Simulation summary

At the PBEsol+DMFT level, a substitutional As impurity at the Si site (As_{Si}) in tetragonal CuCo₂Si₂ (P4/mbm, no. 127) (1 in every 12 substituted) shows a largest screened d-shell local moment in the paramagnetic phase of 0.089 Bohr magnetons and a maximum short-time (τ = 0) d-shell moment of 1.315 Bohr magnetons.